DFT results

- ScPd3(100) deposited on Cu(100): r²SCAN+rVV10 ideal work of separation (W_sep) 3.37 J/m², shortest interatomic distance across the interface 2.48 Å, contact potential difference V_CPD 0.186 eV